First-principles data

hexagonal ZnO (zinc oxide) in P6_3/m / G0W0+BSE / refractive index at 589 nm with excitons 1.951; vs observed: ZnO (P63mc): refractive index = 2.01 (average index)
NaCl-type strontium oxide, -0.8% biaxial strain in the (001) plane / HSE06+BSE / refractive index at 589 nm with excitons 2.080; vs observed: unstrained SrO (Fm-3m): refractive index = 1.871 (at 589 nm)
hexagonal Ag2AlGaO4 in P-6m2, 2 + 2 superlattice / HSE06+BSE / refractive index at 589 nm with excitons 2.489
AlN in Fm-3m, -3.6% biaxial strain in the (001) plane, other dimensions held / HSE06+BSE / refractive index at 589 nm with excitons 2.314; vs observed: unstrained AlN (phase not stated): refractive index = 2.2 (visible light)
tetragonal Rb2CaCl2I2 in I4/mmm, at 1.5 GPa / HSE06+BSE / refractive index at 589 nm with excitons 1.947
rhombohedral Al2O3 (alumina) in R3m, +3% biaxial strain in the (0001) plane, other dimensions held / HSE06+BSE / refractive index at 589 nm with excitons 1.871; vs observed: unstrained Al2O3 (phase not stated): refractive index = 1.761 (at 589 nm)
tetragonal Sr4ZnO5 in I4 / HSE06+BSE / refractive index at 589 nm with excitons 2.027
monoclinic Ca2CN2BrI in Cm / HSE06+BSE / refractive index at 589 nm with excitons 2.064
orthorhombic SnGe2SiO8 in Immm / HSE06+BSE / refractive index at 589 nm with excitons 1.960
tetragonal Al2S2Se in I4_1md / HSE06+BSE / refractive index at 589 nm with excitons 2.346
monoclinic Sc2SnGeO7 in Cm / HSE06+BSE / refractive index at 589 nm with excitons 2.041
orthorhombic HfSi2GeO8 in Cmm2 / G0W0+BSE / refractive index at 589 nm with excitons 1.941
cubic MgO (magnesium oxide) in Fm-3m, +0.5% uniaxial strain along [111] / HSE06+BSE / refractive index at 589 nm with excitons 1.853; vs observed: unstrained MgO (Fm-3m): refractive index = 1.736 (mean index)
Ca3MgO4 in Cmmm, -1.6% uniaxial strain along [001] / HSE06+BSE / refractive index at 589 nm with excitons 2.012
orthorhombic Sr3CaS4 in Cmmm / HSE06+BSE / refractive index at 589 nm with excitons 2.369
Mg3ZnO4 in Cmmm, +1.2% biaxial strain in the (001) plane / HSE06+BSE / refractive index at 589 nm with excitons 1.909
rhombohedral Zn2ScAl3O8 in R-3m / HSE06+BSE / refractive index at 589 nm with excitons 1.883
monoclinic Ag3GaP2O8 in C2/m, on the lattice of Na3GaP2O8 / HSE06+BSE / refractive index at 589 nm with excitons 1.947
trigonal GaAl3N4 in P3m1, +2.4% uniaxial strain along [0001] / HSE06+BSE / refractive index at 589 nm with excitons 2.246
rhombohedral Ba6MgZnO8 in R32 / G0W0+BSE / refractive index at 589 nm with excitons 2.054
trigonal Sc3InO6 in P-3m1 / G0W0+BSE / refractive index at 589 nm with excitons 2.053
BN in P63/mmc, started as NiAs type / G0W0+BSE / refractive index at 589 nm with excitons 2.959; vs observed: BN (phase not stated): refractive index = 2.117 (at 589 nm, 4-coordinate polymorph)
ZnCdBr4 in P2221 / HSE06+BSE / refractive index at 589 nm with excitons 2.053
orthorhombic ScAlN2 in Pmn2_1 / HSE06+BSE / refractive index at 589 nm with excitons 2.483
BaZnOS in P63mc / HSE06+BSE / refractive index at 589 nm with excitons 2.395
tetragonal AlBN2 in P-4m2 / HSE06+BSE / refractive index at 589 nm with excitons 2.219
Ruddlesden-Popper Ba2SnO4 in I4/mmm, +0.8% biaxial strain in the (001) plane / HSE06+BSE / refractive index at 589 nm with excitons 2.141
hexagonal BaF2 (barium fluoride) in P-62m / HSE06+BSE / refractive index at 589 nm with excitons 1.668; vs observed: BaF2 (Fm-3m): refractive index = 1.46 (at 588 nm)
monoclinic BaHBrCl in Pm, at 4 GPa / HSE06+BSE / refractive index at 589 nm with excitons 2.003
SrPbHf2O6 in Imm2, on the lattice of BaPbHf2O6 / HSE06+BSE / refractive index at 589 nm with excitons 2.380
trigonal PbClBr in P3m1 / HSE06+BSE / refractive index at 589 nm with excitons 2.413
3C-silicon carbide, +3% biaxial strain in the (111) plane / HSE06+BSE / refractive index at 589 nm with excitons 2.804; vs observed: unstrained SiC (3C, F-43m): refractive index = 2.7 (300 K)